Crystal; Symmetry; Case; Functional; Wire-grid polarizer extinction ratio at 365 nm [dB]; Transmittance of the wire-grid polariser at a wavelength of 365 nm [%]
Bi2SeS2; Pnma; -; Meep, on r2SCAN with the gap of HSE06; 50.8; 55
orthorhombic intermetallic TaPt₂; Cmcm, no. 63; -; Meep, on r2SCAN; 50.0; 55
orthorhombic calcium cobalt rhodium oxide (CaCoRh₂O₅); Cmcm, no. 63; -; Meep, on r2SCAN+U with the gap of HSE06; 4.4; 89
orthorhombic platinum tungsten oxide (PtWO₄); Cmmm, no. 65; -; Meep, on r2SCAN+U; 6.2; 64
orthorhombic Ca₃SiO; Pnma, no. 62; -; Meep, on r2SCAN with the gap of HSE06; 26.4; 66
tetragonal Ta₂GeSiAs₂; P-4m2, no. 115; -; Meep, on r2SCAN; 51.1; 59
tetragonal indium gallium antimonide (InGaSb₂); I-42d, no. 122; -; Meep, on r2SCAN with the gap of HSE06; 37.9; 61
rhombohedral Zr₄Ni₄GaGe₂As; R3m, no. 160; -; Meep, on r2SCAN with the gap of HSE06; 50.1; 60
orthorhombic YGeSi; Cmcm, no. 63; -; Meep, on r2SCAN; 27.7; 65
trigonal molybdenum aluminum silicide (MoAlSi); P3₂12, no. 153; -; Meep, on r2SCAN; 46.0; 58
paramontroseite vanadium(IV) oxide; -; -; Meep, on r2SCAN; 9.4; 80
monoclinic InGaAl₂Bi₃As; Cm, no. 8; -; Meep, on r2SCAN; 63.8; 58
tetragonal ScHfPt₂SnBi; P-4m2, no. 115; -; Meep, on r2SCAN with the gap of HSE06; 43.3; 62
rhombohedral Ag₂Pb₂Te₂Se; R-3m, no. 166; gap: G0W0, wavelength: 365, period: 100, width: 30, height: 150; Meep, on r2SCAN+rVV10 with the gap of G0W0@r2SCAN; 39.5; 65
trigonal lithium silver lead telluride (Li₃AgPb₂Te₄); P3m1, no. 156; gap: HSE06, wavelength: 365, period: 100, width: 30, height: 100; Meep, on r2SCAN+rVV10 with the gap of HSE06; 36.3; 70
rhombohedral molybdenum nitride (Mo₃N₂); R-3m, no. 166; -; Meep, on r2SCAN; 43.2; 62
cubic scandium platinum arsenide (ScPtAs); F-43m, no. 216; -; Meep, on r2SCAN; 32.3; 64
tetragonal magnesium silver antimonide (Mg₅Ag₂Sb₄); I-4, no. 82; gap: G0W0, wavelength: 365, period: 100, width: 30, height: 150; Meep, on r2SCAN with the gap of G0W0@r2SCAN; 41.7; 54
tetragonal intermetallic Ta₈WRe₃Au₁₂; P4/mmm, no. 123; -; Meep, on r2SCAN; 44.0; 62
orthorhombic nickel(IV) oxide (NiO₂); Pnma, no. 62; gap: G0W0, wavelength: 365, period: 100, width: 30, height: 150; Meep, on r2SCAN with the gap of G0W0@r2SCAN; 40.1; 63
cubic NiAsTe; P2₁3, no. 198; -; Meep, on r2SCAN; 32.6; 69
hexagonal zirconium niobium oxide (ZrNb₃O₆); P6₃22, no. 182; -; Meep, on r2SCAN; 29.1; 65
Sr3Mg2CdZn3Sb6; P31m; -; Meep, on r2SCAN with the gap of HSE06; 63.0; 58
cubic zinc rhodium telluride (ZnRh₂Te₄); Fd-3m, no. 227; -; Meep, on r2SCAN+rVV10 with the gap of HSE06; 28.9; 65
ZrRuTe; F-43m; -; Meep, on r2SCAN with the gap of HSE06; 52.1; 54
rhombohedral nickel palladium oxide (NiPdO₃); R3c, no. 161; -; Meep, on r2SCAN+U with the gap of HSE06; 31.9; 65
orthorhombic HgCdAs₂P₂; C222₁, no. 20; -; Meep, on r2SCAN+rVV10 with the gap of HSE06; 48.1; 60
hexagonal titanium rhenium nitride (TiRe₄N₃); P6₃/mmc, no. 194; -; Meep, on r2SCAN; 45.3; 61
TiOTe; P213; -; Meep, on r2SCAN+U with the gap of HSE06; 50.0; 60
monoclinic Cd₂SbAs₃; C2, no. 5; gap: G0W0, wavelength: 365, period: 100, width: 30, height: 150; Meep, on r2SCAN+rVV10 with the gap of G0W0@r2SCAN; 44.9; 61
RhVO4; Pnc2; -; Meep, on r2SCAN+U with the gap of HSE06; 25.6; 66
orthorhombic intermetallic WPtGa₄; F222, no. 22; -; Meep, on r2SCAN with the gap of HSE06; 50.6; 59